Computed values

## La$_{2}$TaN$_{3}$ (space group C2/c, #15)
r2SCAN results
formation energy: -1.5 eV/atom

## La$_{2}$Rh$_{2}$Ga (space group Immm, #71)
r2SCAN results
mean Bader charge (La): 1.33 e
mean Bader charge (Rh): -1.22 e
mean Bader charge (Ga): -0.23 e

## RbCuHfSe$_{2}$S (space group Cmcm, #63)
r2SCAN+SOC results
valence spin splitting: 0.00 meV
valence spin splitting coefficient α: 0.00 eV Å
conduction spin splitting: 0.00 meV
conduction spin splitting coefficient α: 0.00 eV Å

## V$_{3}$(PO$_{4}$)$_{4}$ (space group P2$_{1}$/c, #14)
r2SCAN+U results
electron mass (along b): 1.5 m_e
electron mass (at 10° from the normal to the ab plane): 12 m_e
electron mass (at 10° from a): 33 m_e

## Pd$_{8}$Pt$_{2}$Ga (space group C2/m, #12)
r2SCAN results
states at the Fermi level: 1.26 per eV per atom

## CrNb$_{2}$Te$_{6}$ (space group C2/m, #12)
r2SCAN+rVV10 results
volume: 27 Å³/atom

## CaCoF$_{5}$ (space group C2/m, #12)
r2SCAN+U results
distance to the next valence band of its spin: 0.01 eV

## Rh$_{2}$ZnSn (space group P4/mmm, #123)
r2SCAN results
plasma frequency: 4.55 eV
rms Fermi velocity: 6.25 ×10⁵ m/s
resistivity times mean free path: 16.6 ×10⁻¹⁶ Ω m²
lowest plasma frequency: 3.99 eV
highest plasma frequency: 5.51 eV
resistivity times mean free path along best axis: 11.1 ×10⁻¹⁶ Ω m²

## Na$_{4}$GeS$_{4}$ (space group P$\bar{4}$2$_{1}$c, #114)
r2SCAN results
mean Bader basin volume (Na): 10.1 Å³
mean Bader basin volume (Ge): 13.0 Å³
mean Bader basin volume (S): 37.5 Å³

## α-CaSiN$_{2}$
r2SCAN results
bulk modulus: 146 GPa

## Cu$_{2}$InGe (space group P2$_{1}$/m, #11)
r2SCAN results
colour CIELAB (L*): 87
colour CIELAB (a*): -1
colour CIELAB (b*): 1
colour CIELAB (C*): 1

## SrIr$_{4}$SnP$_{2}$ (space group P4/mmm, #123)
r2SCAN results
absorption of a small sphere in water (400 to 700 nm): 14 μm²/μm³
absorption of a small sphere in water (700 to 1350 nm): 7.7 μm²/μm³

## KZnNpSe3 (space group Cmcm)
r2SCAN+rVV10 results
mean Bader basin volume (K): 21.7 Å³
mean Bader basin volume (Zn): 14.4 Å³
mean Bader basin volume (Np): 21.7 Å³
mean Bader basin volume (Se): 36.6 Å³

## CoNi (space group Pmmn, #59)
r2SCAN+SOC results
orbital moments (spins along c, Co): 0.074 μB
orbital moments (spins along c, Ni): 0.044 μB
orbital moments (spins along b, Co): 0.074 μB
orbital moments (spins along b, Ni): 0.044 μB

## HfZrPdAu (space group P4mm, #99)
r2SCAN results
states at the Fermi level: 0.49 per eV per atom

## HfTiInN (space group P$\bar{3}$m1, #164)
r2SCAN results
colour CIELAB (L*): 79
colour CIELAB (a*): -1
colour CIELAB (b*): 3
colour CIELAB (C*): 3

## Cu$_{2}$Al$_{2}$Se$_{3}$S (space group C2, #5)
r2SCAN shifted to the HSE06 gap results
calculated onset above band gap: 0.18 eV
onset of direct absorption at 10 per μm: 3.73 eV
direct absorption at 589 nm: 0.00 per μm
efficiency of an ideal solar cell 0.5 μm thick by direct absorption: 9.9 %

## InCrZrS$_{3}$ (space group Cmcm, #63)
r2SCAN results
elastic constant (C44): 20.3 GPa
elastic constant (C55): 31.0 GPa
elastic constant (C66): 13.9 GPa

## Sc$_{3}$Co$_{2}$In$_{3}$ (space group Immm, #71)
r2SCAN results
bulk modulus: 82 GPa

## CaZr$_{4}$Zn$_{5}$ (space group P4/mmm, #123)
r2SCAN results
formation energy: -0.3 eV/atom

## Pd$_{2}$Zn$_{13}$ (space group C2/m, #12)
r2SCAN results
plasma frequency: 5.79 eV
rms Fermi velocity: 9.39 ×10⁵ m/s
resistivity times mean free path: 14.7 ×10⁻¹⁶ Ω m²
lowest plasma frequency: 4.69 eV
highest plasma frequency: 6.62 eV
resistivity times mean free path along best axis: 11.7 ×10⁻¹⁶ Ω m²

## Cs$_{4}$Na$_{2}$BiSb (space group P$\bar{6}$m2, #187)
HSE06 results
calculated band gap: 0.8 eV

## CsCuAuBr$_{6}$ (space group P1, #1)
r2SCAN+rVV10 results
electron mass (at 18° from [011]): 10 m_e
electron mass (at 18° from the normal to the bc plane): 17 m_e
electron mass (at 13° from [01−1]): 27 m_e

## CaNiSnO(PO4)2 (space group Pnma)
r2SCAN+U results
formation energy: -2.4 eV/atom

## Ca$_{2}$FeAl$_{2}$Si$_{3}$O$_{13}$ (space group P2$_{1}$/m, #11)
r2SCAN+U results
electron density of states mass: 12 m_e
effective density of conduction states at 300 K: 1e+21 per cm³
distance to the next conduction band of its spin: 0.10 eV
hole mass: 41 m_e
hole density of states mass: 9.6 m_e
effective density of valence states at 300 K: 7.5e+20 per cm³

## Zr$_{2}$Pd$_{2}$Cu$_{2}$InAl (space group P$\bar{4}$m2, #115)
r2SCAN results
plasma frequency: 3.67 eV
rms Fermi velocity: 4.79 ×10⁵ m/s
resistivity times mean free path: 18.5 ×10⁻¹⁶ Ω m²
lowest plasma frequency: 3.54 eV
highest plasma frequency: 3.74 eV
resistivity times mean free path along best axis: 17.8 ×10⁻¹⁶ Ω m²

## K$_{2}$LiAsI$_{6}$ (space group R$\bar{3}$, #148)
r2SCAN+rVV10 results
formation energy: -1.0 eV/atom

## Hf$_{5}$TaN$_{6}$ (space group C2/m, #12)
r2SCAN results
field gradient Vzz (Ta): -2.01 ×10²¹ V/m²
field gradient's asymmetry (Ta): 0.26
quadrupole coupling size (Ta): 154 MHz
highest NQR line (Ta): 32.8 MHz

## SnNbSe$_{2}$ (space group P6$_{3}$/mmc, #194)
r2SCAN results
elastic constant (C11): 127 GPa
elastic constant (C12): 39.8 GPa
elastic constant (C13): 22.2 GPa
elastic constant (C33): 171 GPa
elastic constant (C44): 10.5 GPa

## Mn$_{4}$Pd$_{5}$Pt (space group C2/m, #12)
r2SCAN results
largest spin moment within a sphere: 4.15 μB

## VCo$_{4}$Al$_{5}$ (space group P4/mmm, #123)
r2SCAN+SOC results
orbital moments (spins along c, V): -0.015 μB
orbital moments (spins along a, V): -0.018 μB

## Pd$_{3}$Cu$_{2}$Zn (space group P4/mmm, #123)
r2SCAN results
resistivity times mean free path along worst axis: 14.1 ×10⁻¹⁶ Ω m²